Calculated properties

* gaseous Lu(iPr-guan)3, from the crystal with space group P-1, 2 formula units per primitive cell, hypothetical packing copied from the Er analogue: rev-vdW-DF2 dipole moment 0.02 D, lowest harmonic wavenumber 33 1/cm, average Lu-N bond distance 2.317 angstrom